Calculated properties

formula & case & method & remark & activation energy of the reaction from the adsorbed state, from the local Arrhenius slope at 250 °C [eV] & common logarithm of the forward reaction rate coefficient (per second, from the adsorbed state) at 250 °C & log10 of the backward rate constant (s⁻¹) at 250 °C & log10 of the reactive sticking probability at 250 °C \\
\hline
a-SiO$_{2}$ (4.1 OH/nm²) & reaction O-H* + SiMe2(tBu)(NMe2) → O-SiMe2(tBu)* + HNMe2 (SiMe2(tBu)(NMe2) = (tert-butyl)(dimethylamino)dimethylsilane), A = 1.45 nm², P = 10 Pa & transition-state theory on HSE06-D3(BJ)//r2SCAN+rVV10 & r2SCAN+rVV10 missed its lab check on sticking probabilities; a lower path may exist; one patch of a glass that a learned potential made; the slab has a lower form & 0.89 & 3.5 & -2.6 & -5.8 \\